Computed values

We ran r2SCAN ΔSCF on r2SCAN+rVV10 geometries on a surface Si atom (bonded to 3 O and F, and to O of the adsorbate; 1.3 Å below the adsorbate-free surface's top heavy atom) beside intact adsorbed AlMe2(OiPr) on (101)-oriented α-cristobalite SiO<sub>2</sub> with 4.9 × 10¹⁴ surface F atoms/cm² (at a coverage of 0.61/nm²) (remark: its lab check passed, but had no case like this) and found that its Si 2p3/2 binding energy (referenced to the vacuum level of the adsorbate-free surface, calibrated to one measured line) is 109.92 eV, its ΔBE(Si 2p3/2) vs. the substrate peak is 0.14 eV, its initial-state term of ΔE<sub>B</sub>(Si 2p3/2) relative to the substrate line is 0.36 eV and its final-state (screening) contribution to the Si 2p3/2 binding energy shift from the substrate line is -0.22 eV. When the W(110)/wz-Al<sub>0.67</sub>Sc<sub>0.33</sub>N(0001)/W(110) heterostructure under short-circuit conditions (8 cation planes thick, ordered alloy with zigzag chains of the rarer cation, bcc W strained to fit the film, abrupt single-domain model, with 1/3 N removed for each outermost cation at its top interface, polarized away from the top interface, planes counted from the interface that the polarization points away from) is calculated with r2SCAN+rVV10 (remark: not checked against measurements), the polar cation–anion offset (out of plane, cation plane no. 8) is 0.55 Å. We ran ωB97M-V//ωB97X-D3(BJ) on gaseous CoCp(CO)(py) (name: carbonyl(cyclopentadienyl)(pyridine)cobalt) (remark: a ground state's spin is unsure) and found that its multiplicity of the electronic ground state is 3. When the reaction HCOOH* → HCO* + OH* on Rh(211) precovered with 9.4 CO per nm² (1.07 nm² cell) is calculated with harmonic transition-state theory on RPBE//rev-vdW-DF2 (remark: the reactant is unbound in this method, so this means little), the log10 of the forward rate coefficient in s⁻¹ at 200 °C is -13.5, the log10 of the forward rate coefficient in s⁻¹ at 300 °C is -8.9 and the log10 of the forward rate coefficient in s⁻¹ at 400 °C is -5.8. When non-polar orthorhombic (Pbcn) Hf0.5Zr0.5O2 with Sn on 6.25% of the cation sites (clamped to the polar phase's (001) plane at -2% biaxial strain, in its own lowest orientation, one quasi-random Hf15Zr15Sn2O64 cell) is calculated with GGA-PBEsol (remark: not checked against measurements), the pseudocubic short-axis length is 4.932 Å, the b<sub>pc</sub> (a<sub>pc</sub> ≤ b<sub>pc</sub> ≤ c<sub>pc</sub>) is 5.143 Å and the largest pseudocubic lattice parameter is 5.716 Å. We ran r²SCAN on Be diffusion via vacancies in Ti<sub>3</sub>SiC<sub>2</sub> [P6<sub>3</sub>/mmc, hexagonal] (on the Si sublattice, in a pair with one Si vacancy) and found that its net atomic charge of Be from Bader analysis, lowest-energy state is -0.29 e, its magnetic moment of Be in the lowest-energy state is 0 μB, its relaxation volume Ω<sub>rel</sub> of the lowest-energy state is -0.2 Å3, its closest Be-Ti contact in the lowest-energy structure is 2.68 Å and its closest Be-Si contact in the lowest-energy structure is 2.79 Å. We ran PBEsol on r2SCAN geometries on In on the Ta site (In<sub>Ta</sub>) in Ta<sub>4</sub>N<sub>5</sub> [I4/m, tetragonal] (rich limits from the elemental reference phases or the onset of spontaneous vacancy formation, neglecting secondary compound phases) (remark: not checked against measurements) and found that its dissolution energy of In from bulk In (Ta-rich) is 4.90 eV and its dissolution energy of In from bulk In (N-rich) is 2.06 eV. When Sc in place of one Pt atom 4.0 Å below the Si-terminated PtSi(011) surface (axes b < a < c) is calculated with rev-vdW-DF2, the Sc height above the topmost atoms of the clean surface is -3.53 Å, the off-center displacement of Sc is 0.50 Å, the closest scandium–silicon contact distance is 2.59 Å, the closest scandium–platinum contact distance is 2.76 Å, the Bader charge on Sc is 1.39 e and the maximal displacement magnitude among host atoms is 0.37 Å. When Sr<sub>5</sub>Ti<sub>4</sub>O<sub>13</sub>:Ca (Ruddlesden-Popper structure, 2 Ca in place of Sr per 2 f.u.) (lowest arrangement found, stress-free, space group Cc, the ideal Ruddlesden-Popper cell's axes a ≤ b) is calculated with LDA (remark: not checked against measurements), the a is 3.853 Å, the unit cell parameter b is 3.853 Å, the cell parameter along the c axis is 34.954 Å, the volume per formula unit is 259.40 Å3, the average cation–anion–cation bond angle between linked octahedra is 169.8 deg and the largest cell-angle deviation Δθ<sub>max</sub> from 90° is 0.3 deg. We ran r²SCAN on Cr on the Ga site (Cr<sub>Ga</sub>) in zinc-blende GaP [F-43m, cubic] (ground-state configuration in each charge state) (remark: not checked against measurements) and found that its lowest principal elastic dipole moment at charge 0 (positive sign: defect expands the lattice) is -2.4 eV, its second-largest principal component of the elastic dipole tensor for charge state 0 (positive if the defect expands the lattice) is -2.0 eV and its elastic dipole tensor, max. principal value (q = 0, > 0 for expansion) is 4.4 eV. When Al on La's site next to N on O's site in hexagonal La2O3 [P-3m1] (in its lowest form at each charge) is calculated with DD-r2SCAN (remark: the supercell may bias an open shell's anisotropy; not checked against measurements), the linear strain dependence of the formation energy under in-plane biaxial tension on (001), defect charge +2, Fermi level pinned at the valence band edge is 150 meV/%, the lowest slope of formation energy vs. tensile strain among defect orientations, uniaxial stress along [100], charge +2, Fermi level at the valence band maximum is -51 meV/% and the strain coefficient of the formation energy (tension positive) for uniaxial loading along [100] with free lateral relaxation, most positive over orientations, charge +2, Fermi level at E<sub>V</sub> is 88 meV/%. We ran transition-state theory on rev-vdW-DF2//r2SCAN+rVV10 on the reaction H2O → OH* + H* (dissociative adsorption) on bare InAs(110) surface (1.57 nm² supercell) (remark: r2SCAN+rVV10 missed its lab check on barriers) and found that its log10(rate/s⁻¹) per free site from the gas at 1 Torr, 100 °C is -6.3, its log10(rate/s⁻¹) per free site from the gas at 1 Torr, 200 °C is -4.5, its log10(rate/s⁻¹) per free site from the gas at 1 Torr, 300 °C is -3.2, its log10(rate/s⁻¹) per free site from the gas at 1 Torr, 400 °C is -2.3, its log10(k/s⁻¹) from the adsorbed state at 100 °C is -4.9 and its log10(k/s⁻¹) from the adsorbed state at 200 °C is -1.1. We ran r2SCAN on r2SCAN+rVV10 geometries on a C atom (in C2H5OZn; bonded to 2 H, O and C) of the adsorbed product of the step O-ZnEt* + H2O2 → O-Zn(OEt)* + H2O (earlier: ZnEt2 binds at O-H and loses Et as C2H6) on (0001)-oriented wurtzite-phase ZnO, surface-hydroxylated to 5.6 bridging OH groups/nm² (at a coverage of 0.92/nm²) (remark: the slab has an unscreened polarization field; the product may have lower forms) and found that its ground-state Bader charge of C is 0.56 e, its final-state Bader charge of C, including the core-hole charge is -0.57 e and its Bader electrons gained by the adsorbate upon core-hole creation (overestimates the charge transfer) is 0.19. We ran DD-r2SCAN on a Ca vacancy defect (Vac<sub>Ca</sub>) in CaF<sub>2</sub> [Fm-3m, cubic] (total magnetization (μB): 0 for q = 0, 1 for q = -1) (remark: a lower electronic state was found; one vibration describes it poorly; such values missed their lab check) and found that its Huang–Rhys S of the final charge state 0 after a vertical transition at the geometry of charge state -1 is 190, its effective mode energy in charge state 0, one-dimensional 0/-1 configuration coordinate is 23 meV, its Huang–Rhys S of the final charge state -1 after a vertical transition at the geometry of charge state 0 is 180 and its effective mode energy in charge state -1, one-dimensional 0/-1 configuration coordinate is 35 meV. When a surface Hf atom (bonded to 6 O, and to Cl of the adsorbate; 3.1 Å below the adsorbate-free surface's top heavy atom) beside the adsorbed product of the step O-H* + ZrCl4 → O-ZrCl3* + HCl on HfO<sub>2</sub> (amorphous, 6.7 surface OH per nm²) (at a coverage of 0.84/nm²) is calculated with r2SCAN on r2SCAN+rVV10 geometries (remark: one small patch, and a learned potential made the glass; the product may have lower forms), the ground-state Bader charge of Hf is 2.65 e and the final-state Bader charge of Hf, including the core-hole charge is 2.79 e. We ran HSE on H-decorated P_Si near the (001) Si–SiO<sub>2</sub> interface (2.7 angstroms inside the silicon from interface 1) (remark: one site in one model; its depth differs with its charge; this method missed its lab check) and found that its isotropic hyperfine coupling constant A<sub>iso</sub> of the 29Si nucleus with the most spin density, charge state +1 is -395.4 MHz.